Calculated properties

Calculations on an O vacancy holding one H in amorphous In-Ga-Zn oxide (In:Ga:Zn = 4:2:3) (mean over 3 sites with 3 In + 1 Zn around the site) with HSE (remark: a learned potential made the glass; not checked against measurements) yield a reaction energy per H of filling the vacancy from H2 gas (negative if favourable) (charge 0 when empty and +1 when filled, Fermi level at the conduction band minimum) of -0.61 eV.

Calculations on an O vacancy holding one H in amorphous Ga-Zn oxide (Ga:Zn = 1:5) (mean over 3 sites with 2 Ga + 1 Zn around the site) with HSE (remark: a learned potential made the glass; not checked against measurements) yield a reaction energy per H of filling the vacancy from H2 gas (negative if favourable) (charge 0 when empty and +1 when filled, Fermi level at the conduction band minimum) of -0.31 eV and a reaction energy per H of filling the vacancy from H2 gas (negative if favourable) (charge +2 when empty and +1 when filled, Fermi level at the conduction band minimum) of -1.39 eV.

Calculations on the V_O-2H complex in a-InGaZnO with In:Ga:Zn = 3:1:1 (mean over sites) with HSE06 (relaxed in HSE06) (remark: a learned potential made the glass; not checked against measurements) yield a reaction energy per H of filling the vacancy from H2 gas (negative if favourable) (charge 0 when empty and 0 when filled, Fermi level at the conduction band minimum) of 0.24 eV.

Calculations on a V_O filled by one H in amorphous Ga-Zn-O, Ga:Zn = 1:1 (mean over sites) with HISS (remark: a learned potential made the glass; not checked against measurements) yield a reaction energy per H of filling the vacancy from H2 gas (negative if favourable) (charge 0 when empty and +1 when filled, Fermi level at the conduction band minimum) of 0.36 eV and a reaction energy per H of filling the vacancy from H2 gas (negative if favourable) (charge +2 when empty and +1 when filled, Fermi level at the conduction band minimum) of -1.58 eV.

Calculations on an O vacancy holding one H in amorphous In-Zn oxide (In:Zn = 5:1) (mean over sites) with r²SCAN (remark: a learned potential made the glass; not checked against measurements) yield a reaction energy per H of filling the vacancy from H2 gas (negative if favourable) (charge +2 when empty and +1 when filled, Fermi level at the conduction band minimum) of 0.13 eV and a reaction energy per H of filling the vacancy from H2 gas (negative if favourable) (charge 0 when empty and +1 when filled, Fermi level at the conduction band minimum) of -1.01 eV.

With r²SCAN, we obtain for vacancy–hydrogen complex with two H in one V_O in low-density amorphous InGaZnO<sub>4</sub> (4.75 g/cm³) (mean over sites) (remark: a learned potential made the glass; not checked against measurements) a reaction energy per H of filling the vacancy from H2 gas (negative if favourable) (charge 0 when empty and 0 when filled, Fermi level at the conduction band minimum) of 0.11 eV and a reaction energy per H of filling the vacancy from H2 gas (negative if favourable) (charge +2 when empty and 0 when filled, Fermi level at the conduction band minimum) of -0.11 eV.

Calculations on an O vacancy filled by one H in amorphous In-Ga-Zn oxide, In:Ga:Zn atomic ratio 1:3:2 (mean over sites) with HSE06 (relaxed in HSE06) (remark: a learned potential made the glass; not checked against measurements) yield a reaction energy per H of filling the vacancy from H2 gas (negative if favourable) (charge 0 when empty and +1 when filled, Fermi level at the conduction band minimum) of 0.06 eV and a reaction energy per H of filling the vacancy from H2 gas (negative if favourable) (charge +2 when empty and +1 when filled, Fermi level at the conduction band minimum) of -0.77 eV.

With HISS, we obtain for an O vacancy occupied by two H in amorphous Ga<sub>2</sub>O<sub>3</sub> (mean over sites) (remark: a learned potential made the glass; not checked against measurements) a reaction energy per H of filling the vacancy from H2 gas (negative if favourable) (charge 0 when empty and 0 when filled, Fermi level at the conduction band minimum) of 0.20 eV and a reaction energy per H of filling the vacancy from H2 gas (negative if favourable) (charge +2 when empty and 0 when filled, Fermi level at the conduction band minimum) of -1.12 eV.

With HSE06 (relaxed in HSE06), we obtain for an O vacancy filled by one H in amorphous In-Ga-Zn oxide, In:Ga:Zn atomic ratio 3:1:2 (mean over sites) (remark: a learned potential made the glass; not checked against measurements) a reaction energy per H of filling the vacancy from H2 gas (negative if favourable) (charge 0 when empty and +1 when filled, Fermi level at the conduction band minimum) of -0.53 eV and a reaction energy per H of filling the vacancy from H2 gas (negative if favourable) (charge +2 when empty and +1 when filled, Fermi level at the conduction band minimum) of -0.19 eV.

With HISS, we obtain for the V_O-2H complex in a-InGaZnO with In:Ga:Zn = 2:1:1 (mean over sites) (remark: a learned potential made the glass; not checked against measurements) a reaction energy per H of filling the vacancy from H2 gas (negative if favourable) (charge 0 when empty and 0 when filled, Fermi level at the conduction band minimum) of 0.12 eV and a reaction energy per H of filling the vacancy from H2 gas (negative if favourable) (charge +2 when empty and 0 when filled, Fermi level at the conduction band minimum) of -0.32 eV.

With HISS, we obtain for an O vacancy filled by one H in amorphous In-Ga-Zn oxide, In:Ga:Zn atomic ratio 10:1:1 (mean over sites) (remark: a learned potential made the glass; not checked against measurements) a reaction energy per H of filling the vacancy from H2 gas (negative if favourable) (charge 0 when empty and +1 when filled, Fermi level at the conduction band minimum) of -0.46 eV and a reaction energy per H of filling the vacancy from H2 gas (negative if favourable) (charge +2 when empty and +1 when filled, Fermi level at the conduction band minimum) of -0.51 eV.

With HSE06 (relaxed in HSE06), we obtain for a V_O filled by one H in amorphous In-Ga-O, In:Ga = 3:1 (mean over sites) (remark: a learned potential made the glass; not checked against measurements) a reaction energy per H of filling the vacancy from H2 gas (negative if favourable) (charge 0 when empty and +1 when filled, Fermi level at the conduction band minimum) of -0.49 eV and a reaction energy per H of filling the vacancy from H2 gas (negative if favourable) (charge +2 when empty and +1 when filled, Fermi level at the conduction band minimum) of 0.00 eV.

With HSE, we obtain for an O vacancy holding one H in amorphous In-Ga-Zn oxide (In:Ga:Zn = 1:2:1) (mean over 6 sites with 1 In + 2 Ga around the site) (remark: a learned potential made the glass; not checked against measurements) a reaction energy per H of filling the vacancy from H2 gas (negative if favourable) (charge +2 when empty and +1 when filled, Fermi level at the conduction band minimum) of -0.33 eV.

Calculations on an O vacancy holding two H in amorphous In2O3 (mean over sites) with DD-PBE0 (remark: a learned potential made the glass; not checked against measurements) yield a reaction energy per H of filling the vacancy from H2 gas (negative if favourable) (charge 0 when empty and 0 when filled, Fermi level at the conduction band minimum) of 0.48 eV and a reaction energy per H of filling the vacancy from H2 gas (negative if favourable) (charge +2 when empty and 0 when filled, Fermi level at the conduction band minimum) of 0.73 eV.

With HSE06 (relaxed in HSE06), we obtain for an O vacancy holding two H in amorphous In-Ga-Zn oxide (In:Ga:Zn = 1:1:4) (mean over sites) (remark: a learned potential made the glass; not checked against measurements) a reaction energy per H of filling the vacancy from H2 gas (negative if favourable) (charge 0 when empty and 0 when filled, Fermi level at the conduction band minimum) of 0.05 eV and a reaction energy per H of filling the vacancy from H2 gas (negative if favourable) (charge +2 when empty and 0 when filled, Fermi level at the conduction band minimum) of -0.18 eV.

Calculations on an O vacancy holding two H in amorphous In-Ga oxide (In:Ga = 1:5) (mean over sites) with DD-PBE0 (remark: a learned potential made the glass; not checked against measurements) yield a reaction energy per H of filling the vacancy from H2 gas (negative if favourable) (charge 0 when empty and 0 when filled, Fermi level at the conduction band minimum) of 0.03 eV and a reaction energy per H of filling the vacancy from H2 gas (negative if favourable) (charge +2 when empty and 0 when filled, Fermi level at the conduction band minimum) of -0.80 eV.